DFT results

- cubic cesium hexafluorohafnate (Cs2HfF6) in Fm-3m, #225: HSE06 hybrid DFT (remark: doubtful: two programs disagree under PBEsol) mean distance between the F site and its first-shell neighbors 1.990 Å